First-principles data

| Compound | Space group | Functional | Mean bond length between the Nb site and its 12 nearest neighbours [Å] |
|---|---|---|---|
| Al5IrNb2 | C2/m, #12 | DFT (r2SCAN) | 2.818 |